Simulation summary

* acetic acid adsorbed on Ru(0001), with a quarter layer of O in hcp hollows (2×2), coverage 0.99 per nm², intact: vdW-DF2 shortest bond length between an O atom of the adsorbate and an Ru atom of the surface 2.24 Å